Compound & Space group & Case & Method & Remark & Result & experimental value \\
\hline
Mo1 Nb1 S4 & #187 & - & LDA & - & density of states within about 0.2 eV of the Fermi energy 0.427 states/eV per atom & - \\
ZrVSe2Te2 & - & sheet, +2.4% biaxial strain in its plane & PBEsol & - & density of states within about 0.2 eV of the Fermi energy 0.606 states/eV per atom; spin polarisation in the vicinity of the Fermi level 75.44 %; largest atomic spin magnetic moment 1.327 μB; E$_{strained}$ − E$_{unstrained}$ 8.142 meV atom⁻¹; average in-plane stress (tensile positive) 1.393 N/m & - \\
cubic BaNbO$_{3}$ & - & - & WC & - & density of states within about 0.2 eV of the Fermi energy 0.249 states/eV per atom & - \\
HfZrN2 & C2/m & +3% uniaxial strain along [001], other dimensions held & PBE & - & density of states within about 0.2 eV of the Fermi energy 0.254 states/eV per atom; E$_{strained}$ − E$_{unstrained}$ 15.45 meV atom⁻¹; axial stress under uniaxial loading (tensile positive) 13.36 GPa & - \\
CsCl-type PdMn & - & - & PBE & not the ground state & density of states within about 0.2 eV of the Fermi energy 0.542 states/eV per atom; mean Fermi velocity ⟨v$_{F}$⟩ 6.149 10⁵ m/s; spin polarisation in the vicinity of the Fermi level -40.03 %; largest atomic spin magnetic moment 3.972 μB; direction-averaged Drude plasma frequency 6.515 eV; ρ$_{0λ}$ averaged over transport directions 8.470 10⁻¹⁶ Ω m² & PdMn (CuAuI type, P4/mmm): ordered moment 4.4 μB (for Mn, 298 K, neutron diffraction) \\
C3 Ge2 Sn5 & #156 & - & optB88-vdW & - & density of states within about 0.2 eV of the Fermi energy 0.244 states/eV per atom & - \\
Ge1 In1 Pd2 & #21 & at 10 GPa & r2SCAN & - & density of states within about 0.2 eV of the Fermi energy 0.433 states/eV per atom; mean Fermi velocity ⟨v$_{F}$⟩ 6.398 10⁵ m/s & - \\
S2 Se2 V1 W1 & - & 2D sheet, on the lattice of NbWS2Se2 & revPBE & - & density of states within about 0.2 eV of the Fermi energy 0.522 states/eV per atom & - \\